DFT results

RPBE//r2SCAN+rVV10 predicts that the reaction HF(g) → F(surface) + 1/2 H2(g) on initially clean Si(111)-(2×2) adatom–rest-atom surface after adsorption of 7.8 F atoms per nm² (1.53 nm² surface cell) (remark: r2SCAN+rVV10 missed its lab check on metals; a rebuilt layer, which a real surface needn't reach) has a mean reaction energy (from zero up to this coverage) of -1.55 eV.